{"formula": "cubic CsPbBr₃", "case": "(001)-plane biaxial strain: +0.75%", "xc": "LAK", "conduction-band effective mass [m_e]": 0.26}
{"formula": "Bi₂Te₂S", "case": "ultrathin sheet", "xc": "DFT (r2SCAN)", "ionization potential [eV]": 5.72}